At the PET-OMat-S (machine-learned potential) level, Pd4Ag in R-3m shows a volume of 15.7 Å³/atom.

At the HSE06 level, a slab cut parallel to the (10-10) plane of MgPd<sub>3</sub>Cu<sub>2</sub> (approximately 7 Å thick, {211} in cubic notation, with nickel replacing the outermost copper) shows a computed band gap of 0.00 eV.

At the r²SCAN level, a two-dimensional crystal of In<sub>4</sub>Se<sub>3</sub>S shows a mean distance to the nearest neighbour of 2.606 Å, a height between the outermost atoms of 5.372 Å, a lattice constant a of 3.997 Å, a lattice constant b of 6.919 Å, a mean distance from Se to its 3 nearest neighbours of 2.645 Å and a mean distance from S to its 3 nearest neighbours of 2.547 Å.

According to optB88-vdW, As-site Ge (6-fold site) in monoclinic strontium triarsenide in C2/m (x_Ge = 2.08%) has a density of states within about 0.4 eV of the Fermi level of 0.120 states/eV per atom.

At the PBEsol level, monoclinic ZrSiGe in Pm shows a transverse speed of sound in a polycrystal of 3.818 km/s and an elastic Debye temperature of 488.4 K.

At the PBEsol level, Al-site Fe (site 2 of 5) in tetragonal titanium trialuminide in I4/mmm (x_Fe = 4.17%) shows a density of states within about 0.4 eV of the Fermi level of 0.451 states/eV per atom, a spin polarisation near the Fermi level of 1.75 %, a net spin moment of the cell of 1.749 μB and a largest spin moment on one atom of 2.062 μB.

According to vdW-DF-cx, a neutral Pt antisite on the Ga site (8-fold site) in tetragonal Sr<sub>2</sub>MgPt<sub>4</sub>Ga<sub>3</sub> in P-4m2 (40-atom host supercell) has a density of states within about 0.4 eV of the Fermi level of 0.452 states/eV per atom.

At the r²SCAN+SOC level, a (11-20)-oriented hexagonal Hf<sub>4</sub>GaSnN<sub>2</sub> surface in P-6m2 (6.4 Å slab) shows a work function of 3.66 eV.